Simulation summary

According to CCSD(T) with measured sublimation enthalpies, the reaction MoF6(g) + 3/2 SiH4(g) → Mo(s) + 3/2 SiF4(g) + 3 H2(g) has a reaction enthalpy at 298 K of -9.29 eV.